When an In atom (bonded to 5 O; 3.08 Å from the defect) at an O vacancy (charge +2; the missing O was bonded to 3 In and 1 Ga; nearest metals Ga at 2.1 Å, In at 2.4 Å, In at 2.4 Å, In at 2.6 Å and In at 3.1 Å) in amorphous InGaZnO4 of low density (5.53 g/cm³) is calculated with HSE06 on r2SCAN geometries (remark: such values missed their lab check, which had only other elements; a learned potential made the glass), the quadrupole coupling constant C_Q of ¹¹⁵In is -230 MHz. We ran r2SCAN+rVV10 on an unsupported 4-cation-layer Hf0.5Zr0.5O2 (010) slab cleaved from the antipolar Pbca phase (indexed on a 10.0 × 5.2 × 5.1 Å cell, Hf and Zr in alternate planes, bare) (remark: the same calculation in HSE06 missed its lab check; the k-mesh can miss a band edge) and found that its E_vac − E_VBM(bulk) averaged over both surfaces is 9.02 eV. When an O atom (bonded to 1 In, 1 Ga and 1 Zn at 1.86 to 2.18 Å) in amorphous oxide with a metal composition of In:Ga:Zn = 3:1:2 (defect-free, quenched sample 6) is calculated with r2SCAN (remark: such values missed their lab check; a learned potential made the glass), the nuclear quadrupole coupling constant C_Q of ¹⁷O is 3.55 MHz and the asymmetry ηQ of the quadrupole coupling tensor is 0.84. When the reaction Ru(dmbd)(CO)3 → C9H9O3Ru* + H* (by C-H scission; Ru(dmbd)(CO)3 = tricarbonyl(2,3-dimethylbutadiene)ruthenium) at a full inhibitor layer of trimethoxy(propyl)silane (bound by Si(nPr)(OMe)3 → SiC6H15O3* + ½ H2; 1.9 per nm²) on bare Ru(0001) surface (1.57 nm² cell) is calculated with rev-vdW-DF2//r2SCAN+rVV10 (remark: not checked against measurements; an unconfirmed saddle; the inhibitors move aside, over an unknown barrier), the ΔE‡ relative to the separated reactants is 1.14 eV, the activation barrier relative to the adsorbed state is 1.56 eV and the increase in TS energy caused by the inhibitor, relative to the uninhibited surface, each at its best site is 4.32 eV. We ran rev-vdW-DF2 on the surface reaction CH2N_ads → HCN_ads + H_ads on single-crystal Co(0001) (remark: this method missed its lab check) and found that its activation energy from the adsorbed reactant is 0.81 eV. When gaseous MoO2Cl(NEt2) (name: chloro(diethylamido)dioxomolybdenum) is calculated with ωB97M-V//ωB97X-D3(BJ) (remark: the ion is at best metastable), the energy of the relaxed cation relative to the cation at the neutral geometry is -0.55 eV. When the reaction N-H* + Hf(OtBu)4 → N-Hf(OtBu)3* + tBuOH (Hf(OtBu)4 = tetrakis(tert-butoxo)hafnium) on β-Si3N4(0001) with 6.0 OH and 6.0 NH per nm² (1.50 nm² cell) is calculated with optB88-vdW//r2SCAN+rVV10 (remark: r2SCAN+rVV10 missed its lab check on barriers; a higher saddle may lie on the way; the slab has a lower form), the activation barrier relative to the adsorbed state is 1.68 eV and the ΔE‡ relative to the separated reactants is 0.34 eV. We ran PBEsol on tetragonal (P42/nmc) Hf0.5Zr0.5O2 with Y on 3.12% of the cation sites, Ga on 3.12% of the cation sites and compensating vacancies on 1.56% of the O sites (stress-free, one quasi-random Hf15Zr15YGaO63 cell) (remark: not checked against measurements) and found that its minimum pseudocubic lattice parameter is 5.069 Å, its intermediate pseudo-cubic cell parameter is 5.074 Å and its largest of the three pseudocubic cell lengths is 5.171 Å. We ran optB88-vdW//rev-vdW-DF2 on splitting of chemisorbed CH2OH into adsorbed CHOH and a hydrogen adatom on Si-terminated C54-type TiSi2(111) (remark: not checked against measurements) and found that its energy change of the surface reaction, each species adsorbed on its own is 0.47 eV. When Bi on Sn's site in free-standing monolayer 1T-SnSe2 is calculated with HSE06, the highest stable charge state is 1 e and the lower limit of the stable charge-state range is -1 e. We ran rev-vdW-DF2//r2SCAN+rVV10 on the reaction In(CH3)2* → InCH3* + CH3* (decomposition of an adsorbed fragment; the group's CH3 moves to a surface Ge atom that is bonded to its site, and its In atom bonds to a surface Ge atom that is two bonds from its site) at neighbouring atoms of two dimers in one row (Ge-In(CH3)2 and Ge-CH3) on otherwise clean germanium (001)-(2×1) surface (2.56 nm² cell) (remark: r2SCAN+rVV10 missed its lab check on barriers; a lower path may exist; the surface rearranged as it relaxed) and found that its activation energy is 0.71 eV and its reverse activation barrier Ea(rev) is 1.51 eV. We ran transition-state theory on rev-vdW-DF2//r2SCAN+rVV10 on HfCl4 adsorbed on TiN(111), with a full layer of O in the places of the next N, and H on one O in three (0.93 nm² cell, gas at 10 Pa) (remark: not checked against measurements; includes a surface proton's move) and found that its log10(θ) at adsorption-desorption equilibrium for the intact molecule, 250 °C, reactions ignored is -3.5. We ran r2SCAN on SnO2 (P42/mnm) with Zr on 2.08% of the Sn sites (5.7×10²⁰ cm⁻³) (periodic array of neutral dopants, at the undoped r2SCAN lattice, no spin-orbit coupling) (remark: not checked against measurements) and found that its CB group velocity divided by that of the pristine host, corrected for supercell folding and taken at the level one electron per impurity atom would reach is 0.98, its Bloch character of the unfolded conduction band at the filling level for one electron per dopant atom is 97 %, its proportion of conduction-band wavefunction weight on Zr sites at EF assuming one electron per dopant is 0.2 % and its conduction-band character from the original atom on the dopant site before substitution, at the one-electron-per-dopant Fermi level is 1.1 %. When a H–O defect pair (H_i–O_i) in 4H-CSi (4H polytype, charge 0, spin 1/2, about C1 symmetry) is calculated with r2SCAN on HSE06 geometries (remark: this charge is never the stable one), the total carbon spin population is 0.29 electrons, the total hydrogen spin population is 0.01 electrons, the total oxygen spin population is 0.01 electrons and the total silicon spin population is 0.69 electrons. When an inhibitor layer of CF3COOH (bound by CF3COOH + OH* → C2O2F3* + H2O) on methylated amorphous SiO2 (a model of SiOCH), with 2.8 Si-CH3 and 1.4 OH per nm² (1.45 nm² cell) is calculated with r2SCAN+rVV10 (remark: this method missed its lab check on layers' densities and losses; another form might fill its gaps; one patch of a glass that a learned potential made; the slab may have a lower form; this layer may not form), the saturation uptake per unit area, until sites run out or further molecules gain over 0.5 eV less than the first is 0.7 molecules per nm². We ran LDA on La,Si-codoped polar orthorhombic (Pca2_1) ZrO2 with La on 12.5% and Si on 6.25% of the cation sites and compensating vacancies on 3.12% of the O sites (stress-free, one quasi-random Zr26La4Si2O62 cell) (remark: not checked against measurements; the polar phase is strongly distorted) and found that its direction-averaged optical permittivity is 5.18. When the gas-phase dissociation SnMeI2⁺ → SnMeI + I⁺ is calculated with ωB97M-V//ωB97X-D3(BJ) (remark: not checked against measurements), the ΔE of dissociation at 0 K is 4.38 eV. When the reaction WCl5 → WCl4* + Cl* at a full inhibitor layer of butanethiol (bound by BuSH → C4H9* + S* + ½ H2; 2.7 per nm²) on bare W(110) (1.48 nm² cell) is calculated with optB88-vdW//r2SCAN+rVV10 (remark: not checked against measurements; the inhibitors move aside, over an unknown barrier), the ΔEr for forming the adsorbed products from the non-interacting reactants is -2.44 eV. We ran PBEsol + Boltzmann transport with a constant mean free path on tetragonal PSn (r2SCAN structure) (remark: the same calculation in r2SCAN missed its lab check; so anisotropic that a polycrystal's value can lie far from the mean) and found that its ordinary Hall coefficient R0 at 295 K in a weak field parallel to a (negative for electron-like carriers) is -3.12 ×10⁻¹⁰ m³/C, its low-field ordinary Hall coefficient RH at 295 K for B ∥ c is -2.72 ×10⁻¹⁰ m³/C and its direction-averaged initial slope dρ_H/dB of the ordinary Hall resistivity at 295 K (negative if electron-like) is -2.99 ×10⁻¹⁰ m³/C. We ran HSE06 on S-for-Se substitution in a suspended 2H Janus WSSe monolayer and found that its lowest-energy charge state for a mid-gap Fermi level is 0.00 e and its only stable defect charge is 0.00 e. When N on O's site next to interstitial Ga in β-Ga2O3 (space group C2/m) (charge 0, on the O site with 3 Ga at 1.84 to 1.94 Å, atom: Ga with 3 O at 1.88 to 2.15 Å, 1 N at 1.93 Å and 1 Ga at 2.23 Å, part of the defect) is calculated with PBEsol ΔSCF on r2SCAN geometries (remark: such values missed their lab check, which had only other elements), the Ga 2p binding energy minus its site-averaged value in the defect-free lattice is -0.78 eV. When a parallel bilayer of Bi2Se3 on InSe in AbbA AbCaB stacking (sites lettered from the bottom, anions in capitals, strained to a common lattice) is calculated with rev-vdW-DF2 (remark: not checked against measurements), the Δφ (electrostatic potential in vacuum, above minus below) is -26.2 mV. We ran r2SCAN on [0001](10-10) slip in hexagonal Si (space group P6_3/mmc) (between atomic planes 2.21 Å apart) and found that its magnitude of the slip vector is 6.342 Å. We ran RPBE on the Σ39 (752)[-111] symmetric tilt grain boundary in CsCl-type IrAl (remark: not checked against measurements) and found that its W_sep is 2.60 J/m².